We ran GGA-PBEsol on Cs2AuCuO2 (C2/m, No. 12) and found that its theoretical minimum vertical band gap is 1.228 eV.

When the (100) surface of BaCa2As2 (Cmc21) (6.9 Å film) is calculated with HSE06@PBE, the theoretical band-gap energy is 0.92 eV.

When a sheet of GeCrTe3 (R-3) (2 layers) is calculated with DFT-LDA, the net magnetic moment μ is 0.60 Bohr magnetons per atom.

When a two-dimensional structure of lead tetrafluoride (I4/mmm, No. 139) (layer count 1) is calculated with PBE+D3, the theoretical minimum vertical band gap is 3.013 eV.

We ran GGA-PBEsol on the (110) chalcopyrite copper gallium diselenide surface (I-42d, No. 122) (7.9 Å slab) and found that its theoretical minimum vertical band gap is 1.137 eV. In the lab, bulk CuGaSe2 (chalcopyrite, I-42d) shows a band gap of 1.65 eV (direct).

When the (100) WRuO4 surface (P-421m, No. 113) (9.5 Å slab) is calculated with r2SCAN meta-GGA, the ionisation energy is 5.80 eV.

When CdZnTeSe (Pmm2) is calculated with GGA-PBE, the energy of mixing ΔE_mix (reference states: CdZnTe2 and CdZnSe2, both in space group P-4m2) is 16.96 meV per atom.

When the (110) rocksalt scandium monosulfide surface (7.3 Å slab) is calculated with r2SCAN meta-GGA, the surface energy γ is 1.11 J/m^2.

When the (110) LiGe2N3 surface (Cmc21, No. 36) (9.6 Å slab) is calculated with GGA-PBEsol, the ionisation energy is 5.75 eV.

When the (11-20) O3-LiMoO2 surface (4.1 Å slab) is calculated with revPBE, the mean density of states in a window of roughly ±0.2 eV centred on EF is 0.498 states/eV per atom.

When the (001) surface of Ni (Fm-3m) (5.2 Å film) is calculated with GGA-PBE, the net magnetic moment μ is 0.72 Bohr magnetons per atom.

When the (010) InSc2BN4 surface (Cm, No. 8) (6.9 Å slab) is calculated with GGA-PBE (remark: doubtful: it includes the strain energy of another functional's geometry), the surface energy γ is 0.49 J/m^2.

We ran GGA-PBE on Sn substituting for Sb (next to 2 Se and 4 Te) in a sheet of Sb4SeTe5 (1 in 8) (remark: doubtful: the moment doesn't fit the electron count, so bands are partly filled on this k-mesh) and found that its total magnetization of the cell is 0.778 Bohr magnetons and its largest local spin magnetic moment μ_spin is 0.103 Bohr magnetons.

When GeSi2N4 (P21/m) is calculated with HSE06@PBE, the theoretical minimum vertical band gap is 5.597 eV.

When the (110) MoCu2Al surface (P4/mmm, No. 123) (5.9 Å slab) is calculated with PET-OMAD-S (machine-learned potential), the surface energy γ is 1.91 J/m^2.

We ran GGA-PBEsol on the (100) surface of T′-La2CuO4 (I4/mmm) (10.0 Å film) and found that its workfunction is 4.25 eV.

When the (010) Ru3Al surface (Immm, No. 71) (6.5 Å slab) is calculated with GGA-PBEsol, the workfunction is 5.01 eV.

When the (11-20) PbSnSe2 surface (R-3m, No. 166) (4.3 Å slab) is calculated with HSEsol, the theoretical minimum vertical band gap is 1.887 eV.

We ran DFT-LDA on the (100) dicobalt carbide surface (Pnnm, No. 58) (4.3 Å slab) and found that its workfunction is 5.09 eV.

When Nb_{Y}^0 (site 2 of 2) in Y2TaNbO8 (C2, No. 5) (24-atom supercell) is calculated with GGA-PBEsol, the total magnetization of the cell is 1.977 Bohr magnetons and the largest local spin magnetic moment μ_spin is 1.034 Bohr magnetons.

We ran GGA-PBEsol on the (010) Pb3S2Se surface (Immm, No. 71) (12.0 Å slab) and found that its ionisation energy is 4.45 eV.

When the (001) surface of rock-salt YN (Fm-3m) (7.4 Å film) is calculated with r2SCAN meta-GGA, the mean nearest-neighbour distance is 2.371 Å, the vertical distance between the film's topmost and bottommost nuclei is 4.775 Å and the shortest interatomic distance is 2.355 Å.

We ran MACE-MPA-0 (machine-learned potential) on Zr_{Ti}^0 in ZrTiSe2Te2 (P2/m, No. 10) (biaxially strained by -0.8% in the (001) plane (ordered-cell indices), supercell of 24 atoms, chemical potentials of the pure elements) (remark: doubtful: it includes the strain energy of another functional's geometry) and found that its formation energy is -0.21 eV.

When Se_{i}^0 in aluminum selenide (R3, No. 146) (Al-rich case, periodic cell with 30 atoms) is calculated with GGA-PBEsol, the formation energy is 1.95 eV.